Computed values

compound  space group  system  method  remark  E_vac − E_VBM [eV]  lab value
trigonal Al₂Co₄O₉  P3̄c1  (011̄2) facet, no spin  r2SCAN meta-GGA  -  5.75  -
tetragonal AlAgSi₂As₄  I4̄  (100) facet  r2SCAN meta-GGA  -  4.97  -
SrCd2Sb2  Pnma  (001) surface  r2SCAN+rVV10  -  4.58  -
cubic rubidium auride (RbAu)  Fm3̄m  (100) facet  r2SCAN meta-GGA  -  5.09  -
BaGa2SnO6  C2/m  (131) surface  r2SCAN meta-GGA  -  5.93  -
AlGe8Sb  Pmn21  (010) surface  r2SCAN+rVV10  -  4.42  -
Cs2NdIO6  Fm-3m  (100) surface  r2SCAN+rVV10  4f levels left out  4.18  -
pyrite-type zinc disulfide  -  (100) facet  r2SCAN meta-GGA  -  5.37  -
orthorhombic BeSiO₃  Ibam  (001) facet  r2SCAN meta-GGA  -  8.00  -
cubic indium phosphide  F4̄3m  (110) facet  r2SCAN+rVV10  -  5.41  ionisation energy 5.69 eV ((110) face, photothreshold)
monoclinic BiAsO₃  P2₁/c  (001) facet  r2SCAN+D4  -  5.71  -
Zn4Te3S  Pmc21  (230) surface  r2SCAN meta-GGA  -  5.67  -
SrBi2O6  P-31m  (0001) surface  r2SCAN meta-GGA  -  5.60  -
rhombohedral silver indium sulfide (AgInS₂)  R3̄m  (112̄0) facet  r2SCAN meta-GGA  -  5.55  -
tetragonal Sn₂PdO₆  P4₂/mnm  (110) facet  r2SCAN meta-GGA  -  7.37  -
BePo  P63mc  (11-20) surface  r2SCAN meta-GGA  -  4.96  -